DFT results

Within r2SCAN+rVV10 with HSE06 band edges, the RbBr (110)/Ba2MgWO6 (110) interface is found to have a valence offset (film less substrate) of -0.732 eV and a conduction offset (film less substrate) of 0.339 eV. Within r2SCAN+rVV10 with HSE06 band edges, the CaCN2 (01-12)/Si (110) interface, lattice match 3 is found to have a valence offset (film less substrate) of -3.16 eV and a conduction offset (film less substrate) of 0.575 eV. Within r2SCAN+rVV10 with HSE06 band edges, Pm-3m PbTiO3(110) on P21/c LaTaO4(001), fit 2 is found to have a valence offset (film less substrate) of 0.737 eV and a conduction offset (film less substrate) of -1.55 eV. the Rb2Te (111)/La2SiO5 (100) interface was studied in r2SCAN+rVV10 with HSE06 band edges, where its valence offset (film less substrate) equals 1.75 eV and its conduction offset (film less substrate) equals -1.97 eV. the trigonal SiO2 (10-10)/MgB9N (0001) interface was studied in r2SCAN+rVV10 with HSE06 band edges, where its valence offset (film less substrate) equals -3.68 eV and its conduction offset (film less substrate) equals 1.83 eV. I41/a CaWO4(112) on R-3m BaGeF6(10-10), fit 2 was studied in r2SCAN+rVV10 with HSE06 band edges, where its valence offset (film less substrate) equals 2.46 eV and its conduction offset (film less substrate) equals -0.511 eV. Within r2SCAN+rVV10 with HSE06 band edges, the Ba2ZnN2 (001)/Ge (100) interface is found to have a valence offset (film less substrate) of -1.08 eV and a conduction offset (film less substrate) of -0.571 eV. Within r2SCAN+rVV10 with HSE06 band edges, the NdOBr (001)/Ta3N5 (001) interface (remark: 4f levels left out) is found to have a valence offset (film less substrate) of -2.86 eV and a conduction offset (film less substrate) of 0.400 eV. the Ca3BN3 (110)/rhombohedral MoS2 (0001) interface was studied in r2SCAN+rVV10 with HSE06 band edges, where its valence offset (film less substrate) equals 0.808 eV and its conduction offset (film less substrate) equals 0.688 eV. Within r2SCAN+rVV10 with HSE06 band edges, P63/mmc MoSe2(0001) on P3121 GeO2(10-10) is found to have a valence offset (film less substrate) of 3.92 eV. the La2TiO5 (001)/InSe (0001) [P63/mmc] interface was studied in r2SCAN+rVV10 with HSE06 band edges, where its valence offset (film less substrate) equals 0.596 eV and its conduction offset (film less substrate) equals 4.57 eV. P-4m2 AlGaAs2(100) [zincblende (110)] on I41/a BaMoO4(001), fit 2 was studied in r2SCAN+rVV10 with HSE06 band edges, where its valence offset (film less substrate) equals 4.10 eV and its conduction offset (film less substrate) equals 0.327 eV.